r2SCAN+rVV10 predicts that amorphous zirconium bismuth niobium oxide (Zr0.5Bi0.4Nb0.1O1.85) (remark: a learned potential made the glass) has a harmonic heat capacity (500 K) of 0.384 J/(g K) and a harmonic heat capacity (600 K) of 0.395 J/(g K).
r2SCAN+rVV10 predicts that amorphous silicon aluminum phosphorus oxide (Si0.58Al0.32P0.1O1.89) (remark: a learned potential made the glass) has a harmonic heat capacity (100 K) of 0.261 J/(g K), a harmonic heat capacity (150 K) of 0.416 J/(g K), a harmonic heat capacity (200 K) of 0.547 J/(g K), a harmonic heat capacity (250 K) of 0.657 J/(g K), a harmonic heat capacity (300 K) of 0.748 J/(g K) and a harmonic heat capacity (400 K) of 0.886 J/(g K).
r2SCAN+rVV10 predicts that amorphous Se-Te-Ga (14 at.% Te and 12 at.% Ga, balance Se) (remark: a learned potential made the glass) has a harmonic heat capacity (100 K) of 0.216 J/(g K), a harmonic heat capacity (150 K) of 0.251 J/(g K), a harmonic heat capacity (200 K) of 0.268 J/(g K), a harmonic heat capacity (250 K) of 0.277 J/(g K), a harmonic heat capacity (300 K) of 0.282 J/(g K) and a harmonic heat capacity (400 K) of 0.287 J/(g K).
r2SCAN+rVV10 gives amorphous hafnium barium zirconium oxide (Hf0.38Ba0.37Zr0.25O1.63) (remark: a learned potential made the glass) a harmonic heat capacity (100 K) of 0.153 J/(g K), a harmonic heat capacity (150 K) of 0.213 J/(g K), a harmonic heat capacity (200 K) of 0.258 J/(g K), a harmonic heat capacity (250 K) of 0.291 J/(g K), a harmonic heat capacity (300 K) of 0.314 J/(g K) and a harmonic heat capacity (400 K) of 0.342 J/(g K).
r2SCAN+rVV10 gives amorphous Si58N42 at 2.717 g/cm³ (remark: a learned potential made the glass) a harmonic heat capacity (500 K) of 0.922 J/(g K) and a harmonic heat capacity (600 K) of 0.975 J/(g K).
r2SCAN+rVV10 gives amorphous Si42Ge27Te31 (remark: a learned potential made the glass) a harmonic heat capacity (100 K) of 0.199 J/(g K), a harmonic heat capacity (150 K) of 0.251 J/(g K), a harmonic heat capacity (200 K) of 0.283 J/(g K), a harmonic heat capacity (250 K) of 0.303 J/(g K), a harmonic heat capacity (300 K) of 0.316 J/(g K) and a harmonic heat capacity (400 K) of 0.330 J/(g K).
r2SCAN+rVV10 gives amorphous lanthanum silicon oxide (La0.55Si0.45O1.725) (remark: a learned potential made the glass) a harmonic heat capacity (500 K) of 0.501 J/(g K) and a harmonic heat capacity (600 K) of 0.522 J/(g K).
r2SCAN+rVV10 gives amorphous Se-Si (29 at.% Si, balance Se) (remark: a learned potential made the glass) a harmonic heat capacity (100 K) of 0.224 J/(g K), a harmonic heat capacity (150 K) of 0.277 J/(g K), a harmonic heat capacity (200 K) of 0.311 J/(g K), a harmonic heat capacity (250 K) of 0.333 J/(g K), a harmonic heat capacity (300 K) of 0.347 J/(g K) and a harmonic heat capacity (400 K) of 0.364 J/(g K).